Compound, Method, Remark, Segregation energy from its most stable site in bulk Mo (negative if bound) [eV]
diffusion of tungsten along the Σ5 (310)[001] symmetrical tilt grain boundary in body-centered cubic molybdenum, r2SCAN, this method missed its lab check, 0.00